Computed values

stannite CuGaSe4Zn2; r2SCAN; wavenumber shift per unit pressure of the highest-lying mode: 5.4 cm-1/GPa; Grueneisen coefficient of the highest-lying vibrational mode: 1.50; minimum phonon Gruneisen parameter with a low-frequency cutoff of 50 cm-1: -1.1; B0: 67 GPa